DFT results

Within PET-OMat-S (machine-learned potential), Mg2ScZn [F-43m] is found to have a lowest q = 0 optical phonon frequency ν_opt (minus sign if imaginary) of 133.0 cm^-1.
MoCl6 [P-31m] was studied in optB86b-vdW, where its lowest q = 0 optical phonon frequency ν_opt (minus sign if imaginary) equals 73.64 cm^-1.